DFT results

formula & symmetry & case & method & remark & relaxation volume in charge state -2 with the Fermi level at the valence band maximum [Å3] & Ω$_{rel}$ for q = -2 with E$_F$ at the conduction-band minimum [Å3] & dE_f/dε_∥ ((001) biaxial strain, tension positive, charge state -2, E$_F$ = E$_{VBM}$) [meV/%] & dE^f/dε under [100] uniaxial tension, charge state -2, E$_F$ = E$_V$ [meV/%] \\
\hline
Si$_2$N$_2$O & Cmc2$_1$, #36 & O$_{N}$–O$_{N}$ center, global-minimum configuration found for each charge state & DFT-HSE06 & not checked against measurements & 10.3 & -8.2 & -94 & -1 \\